Computed values

Within HSE06, Tl substituting for In (site 2 of 3) in In3Ga2Al3P8 in Cm (1 in 6) is found to have a theoretical widest gap near the Fermi level of 2.008 eV and a theoretical gap between filled and empty levels of 2.008 eV. Within HSE06, an ultrathin sheet of ScInTe$_3$ in Cmc2$_1$ (2-layer slab) is found to have an ionization potential of 5.6 eV. VW$_3$ in Fm$\bar{3}$m was studied in r2SCAN, where its density of states within about 0.4 eV of the Fermi level equals 0.431 states/eV per atom. Sr$_3$NbAl$_2$O$_9$ in P$\bar{3}$m1 was studied in PBEsol, where its density of states within about 0.4 eV of the Fermi level equals 0.348 states/eV per atom, its shear modulus (Hill average) equals 102.7 GPa, its Young's modulus (Hill average) equals 257.0 GPa, its elastic constant C11 equals 311.9 GPa, its elastic constant C12 equals 106.1 GPa and its elastic constant C13 equals 97.61 GPa. Within LDA, Al$_3$AsP$_2$ in Cc is found to have an energy of formation of -0.6 eV per atom. Zr substituting for Ti in TiNi2ZnAl4 in I4/mmm (1 in 4) was studied in r2SCAN, where its density of states within about 0.4 eV of the Fermi level equals 0.401 states/eV per atom. The (001) surface of ScTiNi in Pnma (14.7 Å film) was studied in vdW-DF-cx (remark: doubtful: it includes the strain energy of another functional's geometry), where its surface energy equals 2.1 J/m². Within optPBE-vdW, Y$_2$Cu$_2$Ga(110) surface in Cmmm (7.7 Å thick film) is found to have a density of states within about 0.2 eV of the Fermi level of 0.746 states/eV per atom. The (10-10) surface of La3RhNi2Sn3 in P-62m (12.8 Å film) was studied in HISS, where its density of states within about 0.2 eV of the Fermi level equals 0.332 states/eV per atom. Within HSE06, SrLa$_2$Sn$_2$(100) surface in P4/mbm (13.5 Å thick film) is found to have a theoretical band gap of 0.0 eV. Within PBEsol, MgGaAlSe$_3$Te in P1 is found to have a shear modulus (Hill average) of 17.70 GPa, a Young's modulus (Hill average) of 45.25 GPa, a Poisson's ratio (Hill average) of 0.278, a longitudinal speed of sound in a polycrystal of 3.652 km/s, a transverse speed of sound in a polycrystal of 2.024 km/s and an elastic Debye temperature of 224.7 K. Within PBEsol, Cs$_3$Li$_3$Fe$_3$AsS$_5$ in P$\bar{1}$ (close dopant pair) is found to have a net spin moment of the cell of 20 μB, a largest spin moment on one atom of 3.140 μB and an interaction energy of the pair (negative for attraction) of -0.341 eV. Within SevenNet-0 (machine-learned potential), the point defect $\mathrm{Pb_{Ta}}$ (next to 4 Mo and 4 W) in Ta$_4$W$_3$Mo in Pmmm (on 1 of 16 sublattice sites) is found to have a substitution energy of 2.7 eV. A neutral Mg-on-Au antisite (3-fold site) in MgAuP in P3m1 (24-atom cell) was studied in rSCAN, where its density of states within about 0.4 eV of the Fermi level equals 0.176 states/eV per atom. ZrSnS2Te2 in Pm was studied in r2SCAN, where its theoretical band gap equals 0.0 eV. Within SOGGA11, the point defect $\mathrm{As_{Ga}}^{×}$ (site 2 of 2) in Ga$_4$Al$_3$As$_7$ in P1 (supercell size: 42 atoms) is found to have a theoretical gap between filled and empty levels of 0.265 eV. Nd2CN2O2 in P-3m1 was studied in SevenNet-l3i5 (machine-learned potential), where its volume equals 16 Å³ per atom. Within HSE06, Ge$_3$Si$_2$C(100) surface in I$\bar{4}$m2 (5.5-Å-thick slab passivated with hydrogen) is found to have an ionization potential of 4.5 eV. Within HSE06, the point defect $\mathrm{V_{O}}^{×}$ (site 1 of 4) in UCu$_2$P$_2$O$_{10}$ in C2/m (supercell size: 30 atoms) is found to have a theoretical gap between filled and empty levels of 1.002 eV, a net spin moment of the cell of 0.000 μB and a largest spin moment on one atom of 0.787 μB. Within r2SCAN+D3(BJ)-ATM, SrLaGaO$_4$(100) surface in I4mm (5.8 Å thick film) is found to have a theoretical band gap of 2.6 eV. Within r2SCAN, In substituting for Al in SrPt3Al2 in P6/mmm (1 in 12) is found to have a density of states within about 0.4 eV of the Fermi level of 0.284 states/eV per atom. The point defect $\mathrm{v_{Ta}}^{×}$ (site 1 of 3) in Ta$_4$NbVN$_6$ in P$\bar{6}$ (supercell size: 36 atoms, reference: pure elements) was studied in PBEsol, where its defect formation energy equals 4.9 eV. Within optB88-vdW, HfTi2SnS8 in P3m1 is found to have a theoretical widest gap near the Fermi level of 0.408 eV and a theoretical gap between filled and empty levels of 0.408 eV. Within PBEsol+D3(BJ), a neutral H interstitial in Cs2LiPO4 in Cmc21 (32-atom cell, from the pure elements) (remark: doubtful: it includes the strain energy of another functional's geometry) is found to have a defect formation energy of 2.9 eV.